Computed values

- BaO (space group P42/mnm): DFT-HSE06 V/N 27.1 Å^3/atom
- Mg3Sc3Rh2 (space group P-62m), neutral Sc vacancy, 24-atom cell, from the pure elements: DFT-r2SCAN formation energy 2.90 eV
- VTi3C2P2 (space group P3m1, no. 156), neutral vanadium antisite on the Ti site (site 3 of 3), 32-atom cell: DFT (LDA) average DOS within approximately ±0.4 eV of the Fermi level 0.466 states/eV per atom
- In4AsSb3 (space group I-42m, no. 121), neutral Sb antisite on the As site, 32-atom cell, from the pure elements: AM05 (remark: doubtful: it includes the strain energy of another functional's geometry) formation energy 0.22 eV
- Hf2Si (space group P-62m): DFT-r2SCAN a 7.262 Å, unit cell dimension c 3.716 Å, density 11.30 g/cm3, average nearest-neighbor distance 2.740 Å, minimum distance between any two atoms 2.627 Å [measured: Hf2Si (C16, I4/mcm): density 11.7 g/cm³ (X-ray density)]
- Al2Sc6CO (space group Fm-3m, no. 225), neutral Sc vacancy, 30-atom cell, from the pure elements: DFT-HSE06 (remark: doubtful: it includes the strain energy of another functional's geometry) formation energy 2.54 eV
- In4NiSr(1 1 0) slab (space group Cmcm, no. 63), 12.9 Å film: SOGGA average DOS within approximately ±0.2 eV of the Fermi level 0.462 states/eV per atom
- Pt3Al (space group Pm-3m), Na substituting for Al, 1 in 8: DFT-PBEsol ΔE_sub 2.70 eV
- LaH2I (space group R-3m): rVV10 enthalpy of formation -1.12 eV/atom
- In4AuIrSr2 (space group Amm2, no. 38), neutral Au antisite on the Ir site, 32-atom cell, from the pure elements: DFT-r2SCAN formation energy -0.47 eV
- In3HfSc2 (space group P4/mmm, no. 123), neutral Hf antisite on the In site (next to 4 Hf, 4 In and 4 Sc), 24-atom cell, from the pure elements: DFT-HSE06 (remark: doubtful: it includes the strain energy of another functional's geometry) formation energy 0.82 eV
- Mg2Si (space group Pnma), Ga substituting for Si, 1 in 16: DFT-HSE06 average DOS within approximately ±0.4 eV of the Fermi level 0.178 states/eV per atom
- Ga6Te5Se, Sn dopant on a Ga site (site 2 of 6) in a sheet, 1 in 18: DFT-PBEsol (remark: doubtful) ΔE_sub 0.94 eV
- Bi3SeS3 (space group P2_1/m, no. 11), Sb dopant on a Se site, 1 in 4: DFT-HSE06 average DOS within approximately ±0.4 eV of the Fermi level 0.226 states/eV per atom
- InAlZnSiN4 (space group I-4, no. 82): DFT (LDA) (remark: doubtful: it includes the strain energy of another functional's geometry) mixing energy relative to ZnAl2SiN4 and ZnIn2SiN4 in the I-42m structure -4.590 meV/atom
- NaSeAsS (space group Cc, no. 9), neutral As vacancy, 32-atom cell: HSE12 calculated largest spacing between adjacent energy levels near the Fermi level 1.271 eV, calculated energy of the lowest unoccupied state relative to the highest occupied state 1.271 eV, total spin magnetic moment of the cell 1 μB, maximum spin magnetic moment on a single atom 0.288 μB
- Y4Pd2Ag (space group R-3m), (10-11) surface, 12.6 Å film: DFT-r2SCAN γ_surf 1.12 J/m²
- KFeAs (space group P4/nmm), (100) surface, 7.7 Å film: MACE-MPA-0 (machine-learned potential) γ_surf 0.25 J/m²
- nickel(II) aluminate (NiAl2O4) (space group I4_1/amd, no. 141), Na dopant on a Ni site, 1 in 4: DFT-HSE06 average DOS within approximately ±0.4 eV of the Fermi level 0.009 states/eV per atom, total spin magnetic moment of the cell 7 μB, maximum spin magnetic moment on a single atom 2.089 μB
- Al5Co6Nb (space group Cmmm, no. 65): DFT-HSE06 average DOS within approximately ±0.4 eV of the Fermi level 0.322 states/eV per atom, spin polarization near EF 6.02 %, maximum spin magnetic moment on a single atom 0.991 μB
- Mn2CdBr6 (space group P-31m, no. 162): DFT-HSE06 calculated E_gap 3.95 eV
- Mg2GeSiO6(0 1 0) slab (space group P2_1/c, no. 14), 7.6 Å film: DFT-HSE06 E_vac − E_CBM 2.99 eV
- CuAg5(0 1 0) slab (space group Amm2, no. 38), 4.2 Å film: DFT-r2SCAN average nearest-neighbor distance 2.701 Å, slab thickness d between the centres of the outermost atoms 2.845 Å, minimum distance between any two atoms 2.345 Å
- ZnSrBa2 (space group P4mm, no. 99): DFT-r2SCAN a 4.103 Å, unit cell dimension c 11.07 Å, density 3.810 g/cm3, average nearest-neighbor distance 3.605 Å, minimum distance between any two atoms 3.394 Å
- GaIn4Zn4Ge3 (space group P1, no. 1): DFT-HSE06 average DOS within approximately ±0.4 eV of the Fermi level 0.313 states/eV per atom
- Y3Mn2Ni7 (space group C2/m), Re substituting for Mn, 1 in 6: DFT-HSE06 (remark: doubtful: it includes the strain energy of another functional's geometry) ΔE_sub 1.18 eV
- Ga2V8C3N3 (space group P-3m1, no. 164), Ta dopant on a vanadium site (next to 3 N), 4.17% Ta: SG4 average DOS within approximately ±0.4 eV of the Fermi level 0.618 states/eV per atom
- Mg2AgGaS4 (space group I-42m), (100) surface, 11.4 Å film: DFT-HSE06 VBM depth below vacuum 6.95 eV
- MnFe2Co3 (space group Cmmm): PET-OMat-S (machine-learned potential) enthalpy of formation 0.02 eV/atom
- CuPS (space group Pnma), (010) surface, 3.5 Å film: DFT-HSE06 (remark: doubtful: it includes the strain energy of another functional's geometry) γ_surf 0.34 J/m²
- 2H-BaNiO3 (space group P63/mmc): vdW-DF-cx calculated largest spacing between adjacent energy levels near the Fermi level 1.074 eV, calculated energy of the lowest unoccupied state relative to the highest occupied state 1.074 eV
- Sc2AsSe (space group R-3m), (11-20) surface, 9.5 Å film: HISS average DOS within approximately ±0.2 eV of the Fermi level 0.365 states/eV per atom